Calculations on the gas-phase reaction AlH(CH3)I → Al(CH3) + HI with PBE0-D3(BJ) yield a size of the transition state's single imaginary frequency of 159 cm^-1, a stretched Al-H bond length in the TS geometry (bond breaking) of 1.792 angstrom, a stretched Al-I bond length in the TS geometry (bond breaking) of 3.196 angstrom and an I-H bond length in the transition state (forming bond) of 1.87 angstrom. With PBE0-D3(BJ), we obtain for the gas-phase reaction Co(acac)(CO)2 + H2 → CoH(CO)2 + Hacac (acac: acetylacetonato) (remark: a ground state's spin is unsure) a size of the imaginary frequency along the reaction coordinate at the transition state of 955 cm^-1, a H···H separation in the TS geometry for the bond undergoing cleavage of 1.010 angstrom, a TS Co-O bond distance (cleaving bond) of 3.091 angstrom, a forming O-H bond length in the transition state of 1.241 angstrom and a forming Co-H bond length in the transition state of 1.644 angstrom. Calculations on the gas-phase reaction Nb(OMe)5 + NH3 → Nb(NH2)(OMe)4 + MeOH with PBE0-D3(BJ) yield a size of the imaginary frequency along the reaction coordinate at the transition state of 892 cm^-1, a TS N-H bond distance (cleaving bond) of 1.337 angstrom, a TS Nb-O bond distance (cleaving bond) of 2.264 angstrom, a forming O-H bond length in the transition state of 1.159 angstrom and a forming Nb-N bond length in the transition state of 2.201 angstrom. Calculations on the gas-phase reaction InH2Br → InH + HBr with PBE0-D3(BJ) yield a size of the imaginary frequency along the reaction coordinate at the transition state of 801 cm^-1, a TS In-H bond distance (cleaving bond) of 1.795 angstrom, a TS In-Br bond distance (cleaving bond) of 2.911 angstrom and a forming Br-H bond length in the transition state of 1.847 angstrom.